Calculated properties

At the DFT-PBEsol level, AlV4N3 (P63/mmc, No. 194) shows a volume per atom of 10.1 Å³ per atom.

At the r2SCAN+rVV10 level, Bi3Al2Ga (Imm2, No. 44) (in the GaAl2Sb3 lattice) shows a calculated minimum vertical band gap of 0.170 eV.